First-principles data

formula, system, functional, remark, result
interstitial oxygen near the interface between amorphous HfO2 and the underlying amorphous In3GaZn2O8, "depth 0.5 Å in a-In3GaZn2O8 from interface 2, q = 0: 1 Hf, 1 O and 2 Zn neighbours, q = -2: 2 Hf and 1 Zn neighbours", HSE06, one site in one model; a metastable level; includes a wider rearrangement of the stack; the defect moves or rebonds away from this site; this method missed its lab check, "E_t − E_v (-1/-2), a-In3GaZn2O8 1.05 eV; conduction band minimum of amorphous In3GaZn2O8 minus the (-1/-2) charge transition level 1.21 eV; E_t − E_v (-1/-2), a-HfO2 1.03 eV; conduction band minimum of amorphous HfO2 minus the (-1/-2) charge transition level 4.52 eV"
nitrogen substituting for oxygen near the interface of amorphous Al2O3 on amorphous In3GaZn2O8, "layer: amorphous In3GaZn2O8, distance from interface 1: 0.1 Å, bonded atoms: 1 Al + 1 Ga + 1 In", HISS, one site in one model; a metastable level in HSE06; the glass itself may hold the carrier; the same calculation in HSE06 missed its lab check, "E_t − E_v (0/-1), a-In3GaZn2O8 2.32 eV"